Computed values

amorphous In-Ga-Zn-O (In:Ga:Zn = 1:4:1), O atom (bonded to 3 Ga; 3.67 Å from the defect) at an O vacancy holding one H (charge +1; as H on metal; the missing O was bonded to 1 In, 1 Ga and 2 Zn; nearest metals Zn at 1.9 Å, Zn at 1.9 Å, In at 2.2 Å, Ga at 2.5 Å and Ga at 3.6 Å)
functional: DFT (r2SCAN)
remark: not checked against measurements; a learned potential made the glass; without the cell's charged background, about 0.2 eV higher per unit of positive charge; with the core hole its sign may differ
initial-state O 1s binding-energy shift (relative to its element's mean in the defect-free film): 0.39 eV
initial-state O 1s binding-energy shift (relative to the same atom without the defect): 0.05 eV

amorphous gallium-zinc oxide (1:1 Ga:Zn), O atom (bonded to 2 Ga and 2 Zn; 3.00 Å from the defect) at an O vacancy (charge 0; the missing O was bonded to 2 Ga and 1 Zn; nearest metals Zn at 1.4 Å, Ga at 1.7 Å, Ga at 3.0 Å, Ga at 3.1 Å and Ga at 3.4 Å)
functional: DFT (r2SCAN)
remark: not checked against measurements; a learned potential made the glass; with the core hole its sign may differ
initial-state O 1s binding-energy shift (relative to its element's mean in the defect-free film): 1.01 eV
initial-state O 1s binding-energy shift (relative to the same atom without the defect): -0.12 eV